Compound & Symmetry & Method & Result \\
\hline
YbH2 & Fm-3m & r²SCAN & permittivity at 633 nm (ε1) -0.31; permittivity at 633 nm (ε2) 1.6 \\
Fr2PuO2Cl4 & C2/m & r²SCAN+rVV10 & electron effective mass 18.00 m_e \\